DFT results

compound & symmetry & method & remark & result \\
\hline
Ga8Ge & Fmmm & DFT-r2SCAN & elastically unstable & volumetric mass density 6.41 g/cm3 \\
Sc3NiGa3Sn2 & P-62m & DFT-r2SCAN & - & density of states at the Fermi level 0.59 per eV per atom \\
SrPbBr4 & C2/m & r²SCAN+rVV10 & - & calculated E_gap 3.43 eV \\
TiNbFeCo & F-43m & DFT-r2SCAN & - & Fermi-level DOS projected onto Ti 3d orbitals (per eV per Ti atom) 0.69; Fermi-level DOS projected onto Nb 4d orbitals (per eV per Nb atom) 0.87; Fermi-level DOS projected onto Fe 3d orbitals (per eV per Fe atom) 0.48; Fermi-level DOS projected onto Co 3d orbitals (per eV per Co atom) 0.25 \\
Ag7Te5 & C2/m & r²SCAN+rVV10 & - & worst-axis resistivity scaling figure of merit ρ0 × λ 52.5 ×10⁻¹⁶ Ω m² \\
YScCuIn & F-43m & DFT-r2SCAN & - & density of states at the Fermi level 0.61 per eV per atom \\
SrIrPt & Imma & DFT-r2SCAN & - & total ms (with SOC) 0.00 μB per formula unit \\
Ba2Fe2Ge2N & C2/m & DFT-r2SCAN & - & C11 129 GPa; C12 15.5 GPa; C13 22.8 GPa; C22 112 GPa; C23 31.0 GPa; C33 69.2 GPa \\